Calculated properties

Formula	System	Functional	Remark	min. principal dielectric constant (static)	Middle eigenvalue of the static dielectric tensor	Maximum principal static relative permittivity
B1 MgO with 2 substitutional Be on the Mg sublattice per 16-formula-unit supercell	one quasi-random cell, (111) film at -2% biaxial strain, space group P1, pseudocubic axes a ≤ b ≤ c, single domain at 0 K and fixed strain	LDA	the same calculation in r2SCAN+rVV10 missed its lab check; r2SCAN+rVV10 misses the rise in permittivity seen in real (Be,Mg)O films	9.01	10.2	10.6
TiO₂ in the rutile structure with Lu on 2 of the Ti sites and 1 O site left vacant in 16 formula units	lowest in energy of the configurations sampled, zero-stress P1 structure, undistorted rutile axes a ≤ b, monodomain at 0 K with strain held fixed	r2SCAN+rVV10 with PBEsol's Born charges and ε∞	this method missed its lab check; the rutile cell can't hold a distortion that may lower it; the cell is polar, so this may be a frozen ferroelectric's response; undoped rutile TiO2 comes out much too soft	34.0	89.5	206
cerium-alloyed rutile TiO₂ containing 1 Ce in place of Ti per 8 formula units	stress-free, space group Cm, the ideal rutile cell's axes a ≤ b, single domain at 0 K and fixed strain	r2SCAN+rVV10 with PBEsol's Born charges and ε∞	this method missed its lab check; functionals disagree on how polar it is; the cell is polar, so this may be a frozen ferroelectric's response; its symmetry isn't settled; undoped rutile TiO2 comes out much too soft	67.1	128	198
rutile-structured TiO₂	(101) film strained 25% of the way to the lattice of MoO2, space group P21/c, the ideal rutile cell's axes, single domain at 0 K and fixed strain	LDA	the same calculation in r2SCAN+rVV10 missed its lab check; undoped rutile TiO2 comes out much too soft	240	342	650
rocksalt MgO	(111) film clamped to the lattice of NbN, space group R-3m, pseudocubic axes a ≤ b ≤ c, single domain at 0 K and fixed strain	r2SCAN+rVV10 with PBEsol's Born charges and ε∞	not checked against measurements; r2SCAN+rVV10 misses the rise in permittivity seen in real (Be,Mg)O films	12.4	13.0	13.0
rutile TiO₂ with 2 Ti replaced by Ga and 2 by Sb in a supercell of 8 formula units	lowest arrangement found, stress-free, space group Cmmm, the ideal rutile cell's axes a ≤ b, single domain at 0 K and fixed strain	r2SCAN+rVV10 with PBEsol's Born charges and ε∞	this method missed its lab check; undoped rutile TiO2 comes out much too soft	20.9	29.3	82.8
TiO₂ in the rutile structure with Al on 2 of the Ti sites and 1 O site left vacant in 8 formula units	(100) layer lattice-matched by strain to RuO₂, lowest in energy of the arrangements tried, space group P1, parent rutile cell axes, single domain under constant strain at 0 K	PBEsol	the same calculation in r2SCAN+rVV10 missed its lab check; functionals give different space groups; the cell is polar, so this may be a frozen ferroelectric's response; undoped rutile TiO2 comes out much too soft	28.0	33.9	63.7
anatase-phase TiO₂ with 2 Sc substituted for Ti and 1 O atom removed in a cell of 8 formula units	stress-free P1 cell, most stable atomic arrangement found, axes from the ideal anatase lattice (a ≤ b), evaluated for a single domain at 0 K with strain clamped	LDA	the same calculation in r2SCAN+rVV10 missed its lab check; the anatase cell is probably only metastable; the anatase cell is partly reconstructed	14.9	18.4	24.8
TiO₂ in the rutile structure with Al on 2 of the Ti sites and 1 O site left vacant in 8 formula units	lowest-energy arrangement considered, +2% biaxial epitaxial strain, (001) film, space group Cm, ideal rutile axes ordered a ≤ b, single-domain state at 0 K with strain held fixed	PBEsol	the same calculation in r2SCAN+rVV10 missed its lab check; the cell is polar, so this may be a frozen ferroelectric's response; undoped rutile TiO2 comes out much too soft	22.8	34.5	87.9
Ruddlesden-Popper Sr3Ti2O7	(001) film clamped to the lattice of SrMoO3, space group Cmc21, the ideal Ruddlesden-Popper cell's axes a ≤ b, single domain at 0 K and fixed strain	LDA	the same calculation in r2SCAN+rVV10 missed its lab check; functionals give different space groups; the cell is polar, so this may be a frozen ferroelectric's response	23.3	173	228
perovskite-phase GdScO₃	Pnma (No. 62), zero-stress lattice, pseudocubic setting a ≤ b ≤ c, mechanically clamped single domain at 0 K	r2SCAN+rVV10 with PBEsol's Born charges and ε∞	-	21.4	24.9	27.0
periodic (110) heterostructure of alternating SrTiO₃ and LaAlO₃ perovskite layers	2 and 2 cation planes in turn, stress-free, space group P2/m, pseudocubic axes a ≤ b, single domain at 0 K and fixed strain	LDA	the same calculation in r2SCAN+rVV10 missed its lab check; omits the quantum motion that keeps real SrTiO3 non-polar	37.6	43.6	53.9
rutile TiO₂ supercell of 12 formula units containing 1 titanium vacancy and 4 Ta substituting for Ti	lowest arrangement found, stress-free, space group Pm, the ideal rutile cell's axes a ≤ b, single domain at 0 K and fixed strain	r2SCAN+rVV10 with PBEsol's Born charges and ε∞	this method missed its lab check; the rutile cell can't hold a distortion that may lower it; a very soft mode makes the permittivity uncertain along one axis; functionals disagree on whether it's polar; undoped rutile TiO2 comes out much too soft	109	345	530
a (110) superlattice of perovskite SrTiO3 and BaTiO3	2 and 2 cation planes in turn, stress-free, space group Pc, pseudocubic axes a ≤ b, single domain at 0 K and fixed strain	r2SCAN+rVV10 with PBEsol's Born charges and ε∞	this method missed its lab check; the cell is polar, so this may be a frozen ferroelectric's response; omits the quantum motion that keeps real SrTiO3 non-polar	57.0	101	172
anatase cell of 8 TiO₂ units with 4 of its titanium atoms replaced by silicon	single SQS, zero stress, space group P2221, ideal anatase axes with a ≤ b, single domain at 0 K and constant strain	r2SCAN+rVV10 with PBEsol's Born charges and ε∞	this method missed its lab check; a very soft mode makes the permittivity uncertain along one axis	14.2	19.6	24.1
8-formula-unit SrTiO₃ perovskite supercell with 4 Ba substituted for Sr	one quasi-random cell, (001) film at 0% biaxial strain, space group Cc, pseudocubic axes a ≤ b, single domain at 0 K and fixed strain	r2SCAN+rVV10 with PBEsol's Born charges and ε∞	this method missed its lab check; functionals disagree over twofold along one direction; for one orientation of the dopants; the cell is polar, so this may be a frozen ferroelectric's response; omits the quantum motion that keeps real SrTiO3 non-polar	60.1	128	136
rutile TiO₂/GeO₂ (001) superlattice	1 and 1 cation planes in turn, stress-free, space group Cmmm, the ideal rutile cell's axes a ≤ b, single domain at 0 K and fixed strain	LDA	the same calculation in r2SCAN+rVV10 missed its lab check; undoped rutile TiO2 comes out much too soft	23.1	33.8	113
TiO₂ in the rutile structure with Nd on 2 of the Ti sites and 1 O site left vacant in 16 formula units	lowest in energy of the configurations sampled, zero-stress P1 structure, undistorted rutile axes a ≤ b, monodomain at 0 K with strain held fixed	r2SCAN+rVV10 with PBEsol's Born charges and ε∞	this method missed its lab check; the rutile cell is partly reconstructed; the rutile cell can't hold a distortion that may lower it; the cell is polar, so this may be a frozen ferroelectric's response; undoped rutile TiO2 comes out much too soft	35.8	63.7	104
rutile TiO₂ with 1 Ti replaced by Al and 1 by Ta in a supercell of 8 formula units	lowest-energy arrangement considered, 0% biaxial epitaxial strain, (001) film, space group Cm, ideal rutile axes ordered a ≤ b, single-domain state at 0 K with strain held fixed	PBEsol	the same calculation in r2SCAN+rVV10 missed its lab check; the cell is polar, so this may be a frozen ferroelectric's response; undoped rutile TiO2 comes out much too soft	101	105	151
(Ba + F)-doped rutile TiO₂ (8-f.u. cell, 1 Ti replaced with Ba, 2 O replaced with F)	T = 0 K, single domain, strain fixed at the zero-stress geometry, most favorable configuration found, SG Imm2, ideal rutile cell axes, a ≤ b	r2SCAN+rVV10 with PBEsol's Born charges and ε∞	this method missed its lab check; the rutile cell is partly reconstructed; undoped rutile TiO2 comes out much too soft	13.1	28.3	50.9
(111)-oriented rock-salt SrO/BaO superlattice	layers 1 and 1 cation planes thick, unstressed R3̄m cell, pseudo-cubic axes ordered a ≤ b ≤ c, one domain at 0 K, strain held fixed	PBEsol	not checked against measurements	34.7	36.8	36.8
rutile TiO₂/SnO₂ (110) superlattice	3 and 1 cation planes in turn, stress-free, space group P1, the ideal rutile cell's axes a ≤ b, single domain at 0 K and fixed strain	r2SCAN+rVV10 with PBEsol's Born charges and ε∞	this method missed its lab check; the rutile cell can't hold a distortion that may lower it; the cell is polar, so this may be a frozen ferroelectric's response; undoped rutile TiO2 comes out much too soft	40.0	43.9	570
rutile-structured TiO₂	(110) film strained 25% of the way to the lattice of RuO2, space group Cmm2, the ideal rutile cell's axes a ≤ b, single domain at 0 K and fixed strain	PBEsol	the same calculation in r2SCAN+rVV10 missed its lab check; functionals disagree on whether it's polar; the cell is polar, so this may be a frozen ferroelectric's response; its symmetry isn't settled; undoped rutile TiO2 comes out much too soft	253	399	530
anatase polymorph of TiO₂ doped substitutionally with 2 La (for Ti) and interstitially with 2 Li per 8 formula units	lowest-energy arrangement identified, zero stress, space group P1̄, ideal anatase setting with a ≤ b, monodomain, clamped (constant-strain) response at 0 K	r2SCAN+rVV10 with PBEsol's Born charges and ε∞	this method missed its lab check; the anatase cell is partly reconstructed	27.7	38.4	59.0